* triclinic Pt₇I₈Br₆ in No. 1: DFT (r2SCAN) density 6.80 g/cm³, energy above competing phases 26 meV/atom, cohesive energy 3.00 eV/atom
* ZnSc8Ti9N18 in C2/m, (100) surface: DFT (r2SCAN) work function 2.55 eV
* trigonal Na₆Zn₅Mo₁₁N₂₂ in No. 156: r2SCAN+rVV10, for the best-conducting or the mean polarisation energy of the lowest plasmon for the best-conducting or the mean polarisation 0.96 eV
* InAlSb2 in I-42d, (110) surface: r2SCAN+rVV10 ionization energy 4.94 eV
* rhombohedral Tm₄S₃ in No. 166: linear response in r2SCAN electron-phonon coupling λ in r2SCAN 0.39
* tetragonal LaBiHf₂O₇ in No. 78: DFT (r2SCAN) shear modulus 77 GPa, Young's modulus 194 GPa
* tetragonal Al₁₀Si₂P₇ in No. 119: DFT (r2SCAN) density 2.33 g/cm³, energy above competing phases 64 meV/atom, cohesive energy 4.11 eV/atom, states at Fermi level 0.09 per eV per atom
* cubic NbWTc₂ in No. 225, (211)-oriented surface: DFT (r2SCAN) work function 4.12 eV
* hexagonal CrB₄O₆N in No. 176: r2SCAN+U bulk modulus 160 GPa
* monoclinic MgW₂O₇ in No. 11: r2SCANh static dielectric constant 18.2
* rhombohedral Cs₂NaPt₃RhTe₆ in No. 166: r2SCAN+rVV10 magnetic moment 0.00 μB per atom
* PaCoGe in P63mc: DFT (r2SCAN) formation energy -0.53 eV per atom
* trigonal Os₁₂GeSi₁₁ in No. 143: r2SCAN, Reuss's bound at 300 K Reuss bulk modulus at 300 K by r2SCAN 216.7 GPa
* SrLaSe2 in P4/mmm: r2SCAN+rVV10 magnetic moment 0.00 μB per atom
* monoclinic CuMg₅O₆ in No. 5: r2SCAN+U bulk modulus 166 GPa
* CuAu-ordered InAlAs₂ in No. 115: r2SCAN+rVV10 density 4.80 g/cm³, energy above competing phases 12 meV/atom, cohesive energy 3.60 eV/atom